formula, symmetry, system, theory, nearest-neighbour distance of Si at the site closest to the fault plane [Å], nearest-neighbor distance of Si far from the fault [Å]
GaN, #186, "substitutional Si on the N site at the (0001) extrinsic stacking fault, charge state -1", r2SCAN, 2.189, 2.19